Computed values

## intermetallic Co3Ni (Cmmm)
r2SCAN results
nearest neighbours (Co–Co): 2.47 Å
nearest neighbours (Co–Ni): 2.47 Å

## intermetallic YZnSn2 (P4/nmm)
r2SCAN results
states at the Fermi level: 0.39 per eV per atom

## intermetallic La2Pd4Ga3 (Cmce)
r2SCAN results
width of hyperbolic range: 0.00 eV
mean interband ε2 from 800 to 2500 nm: 43

## Cs2SiF6 (Fm-3m)
r2SCAN results
theoretical least direct gap: 8.09 eV

## KTl2PO4 (Pmn21)
r²SCAN+rVV10 results
hole density of states mass: 0.83 m_e
effective density of valence states at 300 K: 1.9e+19 per cm³
distance to the next valence band: 1.07 eV

## Rb2PuI4Br2 (C2/m)
HSE06 results
theoretical band gap: 1.49 eV

## Ru2NbGe (ruthenium niobium germanide) (I4/mmm)
r2SCAN results
states at the Fermi level per eV per atom of its element (Ru 4d): 0.46
states at the Fermi level per eV per atom of its element (Nb 4d): 0.44
states at the Fermi level per eV per atom of its element (Ge 4s): 0.026
states at the Fermi level per eV per atom of its element (Ge 4p): 0.14

## intermetallic AcAuZn (P63/mmc)
r2SCAN results
electrons per atom (filled shells, Ac 6d): 2.6
band centre from the Fermi level (filled shells, Ac 6d): -2.65 eV
electrons per atom (filled shells, Ac 5f): 0.5
band centre from the Fermi level (filled shells, Ac 5f): -2.63 eV
electrons per atom (filled shells, Au 5d): 9.6
band centre from the Fermi level (filled shells, Au 5d): -5.00 eV

## TbAl2Ge2 (terbium aluminum germanide) (P-3m1)
r2SCAN results
field gradient Vzz (Al): -0.30 ×10²¹ V/m²
field gradient's asymmetry (Al): 0.00
quadrupole coupling size (Al): 1.06 MHz
highest NQR line (Al): 0.318 MHz
field gradient Vzz (Ge): -1.84 ×10²¹ V/m²
field gradient's asymmetry (Ge): 0.00

## intermetallic LaAl4 (I4/mmm)
r2SCAN results
reflectance (450 nm): 64 %
reflectance (550 nm): 57 %
reflectance (633 nm): 60 %
reflectance (650 nm): 60 %

## TlCoNbS3 (thallium cobalt niobium sulfide) (P21/m)
HSE06 results
theoretical least direct gap: 1.02 eV

## LaAuAl4Si2 (lanthanum gold aluminum silicide) (R-3m)
r2SCAN results
formation energy: -0.48 eV/atom

## ZrPdSi (zirconium palladium silicide) (Pnma)
r2SCAN results
reflectance (450 nm): 48 %
reflectance (550 nm): 49 %
reflectance (633 nm): 56 %
reflectance (650 nm): 57 %

## Y2Pt3AuAl4 (P-4m2)
r2SCAN results
width of hyperbolic range: 0.00 eV
mean interband ε2 from 800 to 2500 nm: 37

## Ca5InGa2 (I4/mcm)
r2SCAN results
remark: metallic, and in good metals electrons carry most of the heat
bulk over shear modulus: 1.58
longitudinal sound speed: 4.37 km/s
transverse sound speed: 2.56 km/s
mean sound speed: 2.84 km/s
Debye temperature: 271 K
minimum lattice thermal conductivity: 0.54 W/(m K)

## intermetallic MgPd6Cu2 (P-3m1)
r2SCAN results
absorption of a small sphere in water (400 to 700 nm): 20 μm²/μm³
absorption of a small sphere in water (700 to 1350 nm): 4.3 μm²/μm³